Computed values

r2SCAN meta-GGA gives Co substituting for Si at the coherent interface of C54 TiSi2(001) with O-terminated α-quartz SiO2(0001) (substituting on the most compressed Si site, one solute atom per 0.59 nm², matched at 1:1 surface cells, rotated by 0.1°, SiO2 strained by -2.9% and -3.4%, with a the shortest axis and c the longest) (remark: not checked against measurements; an idealized interface, with no sites tried inside the SiO2) a solute segregation energy, referenced to a substitutional site in bulk TiSi2 (negative values favour segregation) of -1.30 eV.
r2SCAN meta-GGA predicts that TiSi2 (Strukturbericht C54), (113) twin boundary, Mo on Si site (on the Si site 1.9 Å from the boundary plane, 1 solute atom per 0.72 nm², a < b < c setting) (remark: not checked against measurements) has a solute segregation energy, referenced to a substitutional site in bulk TiSi2 (negative values favour segregation) of -1.11 eV.